DFT results

formula  symmetry  case  theory  result
FeAuGa<sub>2</sub>  P4/mmm  -  PBEsol  V/N 14.0 Å³ per atom
TiRuTe  F-43m  under biaxial strain of +1.5% in the (111) plane  PBEsol  hole effective mass (harmonic mean over directions) 0.567 m_e; strain energy per atom 5.912 meV/atom; ⟨σ<sub>∥</sub>⟩ (tension positive) 3.329 GPa
L10 VIr  P4/mmm  -  PBE  electronic density of states near the Fermi level (within about 0.2 eV) 1.107 states/eV per atom; avg. Fermi velocity v<sub>F</sub> 4.293 10⁵ m/s
MnFe<sub>2</sub>Ni<sub>9</sub>  Cmmm  under biaxial strain of +0.8% in the (001) plane  MACE-MPA-0 (machine-learned potential)  strain energy per atom 1.235 meV/atom; ⟨σ<sub>∥</sub>⟩ (tension positive) 2.152 GPa